r2SCAN meta-GGA run on Fe3Mn4Ni (P4/mmm, no. 123) (remark: doubtful: the cells may be in different spin or electronic states, so their differences needn't come from the stated change) finished: cell volume per atom = 12 Å3/atom
DFT-LDA run on GeSi (Pmma, no. 51) finished: cell volume per atom = 21 Å3/atom
PET-OMAD-S (machine-learned potential) run on Cu2O4Sr (Pmna, no. 53) finished: softest optical mode frequency at q = 0 (negative if unstable) = 61.14 cm⁻¹, κl,avg (300 K) = 7.254 W/m-K, average lattice thermal conductivity of the isotopically pure crystal at 300 K = 7.297 W/m-K
r2SCAN meta-GGA run on S8Si2TaY (I-4m2, no. 119) finished: softest optical mode frequency at q = 0 (negative if unstable) = -65.56 cm⁻¹, ⟨ε∞⟩ = 8.295, static refractive index n(0) averaged over directions = 2.880
vdW-DF2 run on HgPb2Cl4 (C2/m) finished: cell volume per atom = 38 Å3/atom
WC run on CdMg2O4Zn (P-4m2, no. 115) (remark: doubtful: it includes the strain energy of another functional's geometry) finished: ΔHf = -1.9 eV/atom
rVV10 run on GaIn3SSe3 (R3m, no. 160), +3% shear, axes [1-100] and [0001] finished: softest optical mode frequency at q = 0 (negative if unstable) = 13.67 cm⁻¹
r2SCAN meta-GGA run on Cl2I4Rb2Sn (C2/m, no. 12) finished: electron effective mass m* = 0.44 m₀